crystal	system	method	remark	result
O vacancy near the interface of HfO2/SiO2 on Si(001) (model 2)	0.1 Å into the amorphous SiO2 from interface 3, the second interface of SiO2 with HfO2, at a site bonded to 1 Hf + 1 Si, Fermi level at the VBM of Si, against O2 molecules	HISS	one site in one model; a nearby site is lower; a lower state of another sort isn't counted; includes a wider rearrangement of the stack; not converged with the cell's size; not checked against measurements	defect formation energy E$_f$ for q = +2 4.53 eV
NH on Mo(321) in the presence of 14.4 nm⁻² of preadsorbed NH	1.11 nm² surface supercell	RPBE//rev-vdW-DF2	the same calculation in rev-vdW-DF2 missed its lab check on clean surfaces; the search may have missed a lower arrangement of the layer	ΔE$_{form}$ (ref. NH$_3$(g) and H$_2$(g)) 0.04 eV; shift in adsorption energy vs. the clean surface (positive if weaker) 0.94 eV
near-interfacial O_i defect in the a-HfO$_2$/single-layer MoS$_2$ heterostructure	3.7 Å into the amorphous HfO2 from interface 2, bonded to 1 Hf + 1 O at charge +1, bonded to 3 Hf at charge -2, Fermi level at the VBM of monolayer MoS2, against O2 molecules	r²SCAN+rVV10	one site in one model; not converged with the cell's size; its depth differs with its charge; not checked against measurements	defect formation energy E$_f$ for q = -1 1.91 eV
Hf(cyclo[C(CH2)CHCHCHCH]) adsorbed on Hf/N-terminated HfN(100)	-	RPBE//rev-vdW-DF2	the same calculation in rev-vdW-DF2 missed its lab check	E$_{form}$ (ref. Hf(s), CH$_4$(g), H$_2$(g)) 7.27 eV
cyclo-C(CH$_3$)CH$_2$CH$_2$CHCH adsorbed on Ir(100)	-	optB88-vdW//rev-vdW-DF2	the same calculation in rev-vdW-DF2 missed its lab check	ΔE$_{form}$ (ref. CH$_4$(g) and H$_2$(g)) 3.69 eV
V_O in amorphous In-Hf-Zn-O (In:Hf:Zn = 3:1:2 at. ratio)	mean across sites, E$_F$ at CBM, reservoir ½O$_2$	DFT-r2SCAN	a learned potential made the glass; not checked against measurements; some of its traps are shallow in r2SCAN, and may ionise in a larger cell; at some sites another trap is over 1 eV lower	E^f (q = 0) 3.99 eV
CH$_3$CHI on Ru(0001) with 5.9 preadsorbed Cl atoms per nm²	1.02 nm² surface supercell	optB88-vdW//rev-vdW-DF2	the same calculation in rev-vdW-DF2 missed its lab check on clean surfaces	ΔE$_{form}$ with CH$_4$, HI and H$_2$ gases as the energy reference 0.73 eV; shift in adsorption energy vs. the clean surface (positive if weaker) -1.27 eV
AlO on the mixed aluminum/ruthenium-terminated RuAl (110) surface	-	RPBE//rev-vdW-DF2	the same calculation in rev-vdW-DF2 missed its lab check	E$_{form}$ (ref. Al(s), H$_2$O(g), H$_2$(g)) -0.85 eV
Pt(CH3)Cp adsorbed on Pt(111)	-	RPBE//rev-vdW-DF2	the same calculation in rev-vdW-DF2 missed its lab check; an adsorbate's ring lies on the surface, and has nearly left its metal	E$_{form}$ (ref. Pt(s), CH$_4$(g), H$_2$(g)) 7.42 eV
an O vacancy in amorphous Ga-Sn-Zn oxide (Ga:Sn:Zn = 1:2:4)	mean over sites, Fermi level at the conduction band minimum, against ½O2	DFT-HSE06	a learned potential made the glass; not checked against measurements; some of its traps are shallow in r2SCAN, and may ionise in a larger cell	E^f (q = 0) 3.37 eV
oxygen interstitial defect in amorphous In-Ga-Zn oxide of metal composition In:Ga:Zn = 1:1:4	site stable as a peroxide at charge 0, O coordinated by Zn (2.00 Å) and In (2.20 Å), its partner O by Zn (1.97 Å) and Zn (1.99 Å), with E$_F$ at the CBM and the chemical potential taken from ½O$_2$	HISS	a learned potential made the glass; not checked against measurements, and a related check on crystals missed; one site in one model; includes a lasting rearrangement of the glass	E^f (q = -2) -2.34 eV
CHCHCCHCHC adsorbate on Rh(100)	-	optB88-vdW//rev-vdW-DF2	the same calculation in rev-vdW-DF2 missed its lab check	ΔE$_{form}$ (ref. CH$_4$(g) and H$_2$(g)) 5.28 eV
SiHCl$_2$–NiSi(010) adsorption system (nickel/silicon surface termination, Miller indices in the b < a < c setting)	-	optB88-vdW//rev-vdW-DF2	the same calculation in rev-vdW-DF2 missed its lab check; some starts fell apart, so it may be short-lived	ΔE$_{form}$ with HCl, SiH$_4$ and H$_2$ gases as the energy reference -2.70 eV
Mo(NH3)(PF3)4 adsorbed on Mo/N-terminated β-Mo2N(001)	-	rev-vdW-DF2	this method missed its lab check; some starts fell apart, so it may be short-lived	formation energy E$_f$ with respect to solid molybdenum and gaseous HF, PH$_3$, NH$_3$ and H$_2$ -9.68 eV
interstitial H in non-crystalline In-Hf oxide of metal ratio In:Hf = 5:1	mean across sites, E$_F$ at CBM, reservoir ½H$_2$	DD-PBE0	a learned potential made the glass; not checked against measurements	E^f (q = +1) -0.38 eV; ΔE$_f$ for q = -1, considering only hydridic H for q = -1 0.84 eV
near-interface O interstitial at SiO$_2$ on GaN(1$\bar{1}$00)	5.4 Å into the GaN from interface 1, bonded to 4 Ga at charge +2, bonded to 1 Ga + 1 N at charge 0, Fermi level at the VBM of GaN, against O2 molecules	HISS	one site in one model; not checked against measurements	defect formation energy E$_f$ for q = 0 1.51 eV
Al(CH$_3$)$_2$ClF adsorbed on Al-terminated D023-ZrAl$_3$(110)	-	optB88-vdW//rev-vdW-DF2	the same calculation in rev-vdW-DF2 missed its lab check	formation energy E$_f$ with respect to solid aluminum and gaseous CH$_4$, HCl, HF and H$_2$ -3.75 eV
CH$_2$ adsorbed on Si-terminated tetragonal MoSi$_2$(112) precovered with 6.5 CH$_3$ per nm²	1.24 nm² surface supercell	rev-vdW-DF2	this method missed its lab check on clean surfaces; the surface itself rearranges; the layer has a lower arrangement that the search missed; may include a further rebuilding of the surface	ΔE$_{form}$ (ref. CH$_4$(g) and H$_2$(g)) 0.87 eV; shift in adsorption energy vs. the clean surface (positive if weaker) 0.28 eV
substitutional N on the O site in amorphous Ga-Zn-O (Ga:Zn = 1:2)	O site, pre-defect bonds 1.86/1.88 Å to Ga and 1.96 Å to Zn, E$_F$ = E$_C$, vs. ½N$_2$ and ½O$_2$	HISS	a learned potential made the glass; not checked against measurements, and a related check on crystals missed; a single hole may be bound too weakly; one site in one model	E^f (q = 0) 4.51 eV
CH adsorbed on Sc/Si-terminated ScSi(010) (axes c < a < b)	-	r²SCAN+rVV10//rev-vdW-DF2	the same calculation in rev-vdW-DF2 missed its lab check	ΔE$_{form}$ (ref. CH$_4$(g) and H$_2$(g)) 1.43 eV
Ga replacing As near the interface between pseudomorphic In$_{0.5}$Ga$_{0.5}$As and the InP(001) substrate	6.7 Å into the In0.5Ga0.5As from interface 1, at a site bonded to 2 Ga + 2 In, Fermi level at the VBM of In0.5Ga0.5As, against α-Ga and grey As	DFT-HSE06	one site in one model; a hybrid's energy for a metal is a doubtful reference; not checked against measurements	defect formation energy E$_f$ for q = 0 2.23 eV; defect formation energy E$_f$ for q = -1 2.68 eV; defect formation energy E$_f$ for q = -2 3.44 eV
chlorine-on-oxygen substitutional defect in amorphous indium-gallium-zinc oxide (In:Ga:Zn molar ratio of 4:2:3)	at an O site with original In–O bond lengths of 2.10, 2.11 and 2.18 Å, E$_F$ at the CBM, referenced to ½Cl$_2$ and ½O$_2$	HISS	a learned potential made the glass; not checked against measurements; one site in one model; may include the glass's own relaxation	E^f (q = -1) 2.23 eV
interstitial O near the a-Al$_2$O$_3$/a-In$_3$GaZn$_2$O$_8$ interface	2.7 Å into the amorphous In3GaZn2O8 from interface 1, bonded to 1 In + 1 O + 1 Zn at charge +1, bonded to 2 Ga + 1 In at charge -2, Fermi level at the VBM of amorphous In3GaZn2O8, against O2 molecules	DFT-HSE06	one site in one model; not converged with the cell's size; not checked against measurements	defect formation energy E$_f$ for q = -2 4.24 eV
SiBrI$_2$ adsorbate on Mo$_5$Si$_3$(110), Si-terminated	-	r²SCAN+rVV10//rev-vdW-DF2	the same calculation in rev-vdW-DF2 missed its lab check	formation energy relative to HBr(g), SiH$_4$(g), HI(g) and H$_2$(g) -3.80 eV